{"formula": "Co4AuSe8", "sg": "#216", "xc": "DFT-r2SCAN", "shear modulus [GPa]": 17.6, "Young's modulus [GPa]": 49.0, "Poisson ratio": 0.39, "density [g/cm³]": 6.95, "hydrostatic bulk modulus [GPa]": 73.3, "universal anisotropy index": 0.16}
{"formula": "ZrCo3B", "sg": "#221", "xc": "DFT-r2SCAN", "mean spins with what they induce (Co) [μB]": 0.51}
{"formula": "La2Cu2Si", "sg": "#65", "xc": "DFT-r2SCAN", "reflectance (450 nm) [%]": 56, "reflectance (550 nm) [%]": 55, "reflectance (633 nm) [%]": 50, "reflectance (650 nm) [%]": 50}
{"formula": "Ti6PtSe2", "sg": "#189", "xc": "DFT-r2SCAN", "nearest neighbours (Ti–Pt) [Å]": 2.52, "nearest neighbours (Ti–Se) [Å]": 2.61}
{"formula": "C12H16CdN2O10", "sg": "#2", "xc": "r²SCAN+rVV10", "mean Bader charge (N) [e]": -1.35, "mean Bader charge (H) [e]": 0.45, "mean Bader charge (Cd) [e]": 1.38, "mean Bader charge (C) [e]": 0.57, "mean Bader charge (O) [e]": -1.26}
{"formula": "La3CoZn", "sg": "#12", "xc": "DFT-r2SCAN", "elastic constant (C46) [GPa]": 9.5}
{"formula": "Sc2HfZrN4", "sg": "P2/m", "xc": "DFT-HSE06", "computed band gap [eV]": 0.00}
{"formula": "Hf5PdSb3", "sg": "#193", "xc": "DFT-r2SCAN", "mean Bader charge (Hf) [e]": 1.20, "mean Bader charge (Pd) [e]": -1.38, "mean Bader charge (Sb) [e]": -1.54}